First-principles data

formula; method; remark; result
monoclinic HgCdO₂(100) on a hexagonal InGaO₃(101̄2) substrate; r²SCAN+rVV10; -; "work of interfacial separation 1.70 J/m^2; minimum interfacial distance 2.11 Å; interface dipole -1.31 eV"
trigonal MgI₂(0001)/hexagonal WSe₂(0001) heterostructure; r²SCAN+rVV10 with HSE06 band edges; -; "ΔEv (MgI₂ relative to WSe₂) -1.74 eV; ΔEc (MgI₂ relative to WSe₂) 0.984 eV"
cubic AlAs(100)/monoclinic Al₂O₃(100) heterostructure; r²SCAN+rVV10 with HSE06 band edges; -; "ΔEv (AlAs relative to Al₂O₃) 3.79 eV; ΔEc (AlAs relative to Al₂O₃) -0.872 eV"
hexagonal Ti₂GaC(0001)/cubic SrO(100) Schottky contact; r²SCAN+rVV10 with HSE06 band edges; this method failed a lab check: a barrier's change between two metals on one substrate; "n-type Schottky barrier height 1.27 eV; p-type Schottky barrier height 3.50 eV"
cubic TiN(100)/cubic CaS(100) Schottky contact; r²SCAN+rVV10 with HSE06 band edges; this method failed a lab check: a barrier's change between two metals on one substrate; "n-type Schottky barrier height 0.674 eV; p-type Schottky barrier height 2.72 eV"
P63/mmc Nb2AlC(0001) on P63mc AlN(11-20), fit 3; r²SCAN+rVV10; -; "minimum interfacial distance 2.24 Å; interface dipole 1.38 eV"
cubic HfW₂(110) on a half-Heusler ZrCoBi(110) substrate; r²SCAN+rVV10; -; "minimum interfacial distance 2.26 Å; interface dipole -0.00213 eV"
Cmcm ScSi(001) on P213 PdGa(100); r²SCAN+rVV10; -; "work of interfacial separation 2.22 J/m^2; minimum interfacial distance 2.29 Å; contact potential difference -0.883 eV"